With DFT-r2SCAN, we obtain for O diffusion along the coincidence interface of Ru(0001) with TiN(001) (16:11 surface unit cells, twist angle 4.3°, in-plane strain in TiN of 3.1% and -0.2%) (remark: this method missed its lab check; an idealized interface) an energy of the substitutional O above the most stable state of O there of 0.00 eV and an energy of the interstitial O above the most stable state of O there of 0.24 eV. Calculations on vanadium (V, which isn't a vacancy) on Hf's site in monoclinic HfO2 in P21/c (charge +2, spin 1/2, about C1 symmetry, nucleus: V with 6 O at 1.73 to 2.25 Å, part of the defect, 2.85 Å from the atom with the most spin) with r2SCAN on HSE06 geometries (remark: transition-metal guests' couplings missed their lab check; a lower, rearranged state exists) yield an isotropic ⁵¹V hyperfine coupling a of -3.12 MHz and an axial ⁵¹V hyperfine coupling b (A∥ = a + 2b) of 0.89 MHz.